First-principles data

1. amorphous InGaZnO4 of low density (4.75 g/cm³), O atom (neighbours Ga at 1.82 Å (which has 4 O), Zn at 1.98 Å (4 O), In at 2.15 Å (3 O); 3.28 Å from the defect) at an O vacancy holding one H (charge 0; as H on metal; the missing O was bonded to 1 Ga and 2 Zn; nearest metals Ga at 1.7 Å, Zn at 2.8 Å, Zn at 2.8 Å, In at 3.0 Å and In at 3.6 Å): HSE06 on r2SCAN geometries (remark: a learned potential made the glass; this form is never the stable one in HSE06) net s spin on the atom (in its PAW sphere) 0.008 electrons, net p spin on the atom (in its PAW sphere) 0.074 electrons
2. fivefold site on the (100) surface of ScF3, ligand transfer F* + GeCl4 → Cl* + GeFCl3, which hands Cl to a top Sc atom (originally bonded to 5 F), 1.62 nm² surface cell: RPBE//r2SCAN+rVV10 (remark: not checked against measurements) adsorption energy before reaction (negative if bound) 0.88 eV, reaction energy (from the separated reactants to the separated products) 0.42 eV, reaction energy (from the separated reactants to the adsorbed products, before desorption) 0.68 eV, desorption energy of the gaseous product -0.26 eV
3. amorphous In-Ga mixed oxide with a molar In-to-Ga ratio of 1:5, O atom (bonded to 1 In and 2 Ga; 2.43 Å from the defect) at interstitial H (charge -1; as a hydroxyl; nearest metals Ga at 2.3 Å, Ga at 2.5 Å, Ga at 2.6 Å, Ga at 2.7 Å and Ga at 2.9 Å): HSE06 on r2SCAN geometries (remark: such values missed their lab check; a learned potential made the glass; metals trap two of the electrons, and in HSE06 such forms are almost never as stable as charge +1; includes a lasting rearrangement of the glass) quadrupole coupling C_Q of ¹⁷O 4.92 MHz
4. bare m-HfO2(-111) surface, O atom (bonded to C; one of 3 alike) of intact adsorbed dicobalt hexacarbonyl tert-butylacetylene, adsorbed at a surface density of 0.76 × 10¹⁴ per cm²: r2SCAN ΔSCF on r2SCAN+rVV10 geometries (remark: not checked against measurements; at best metastable, as a reacted form is lower; less sure, as electrons probably drifted into a level that the hole pulls down) core-level O 1s binding-energy shift (relative to O bonded to C in gaseous CCTBA) -1.27 eV, final-state (screening) part of the O 1s shift (relative to O bonded to C in gaseous CCTBA) -1.14 eV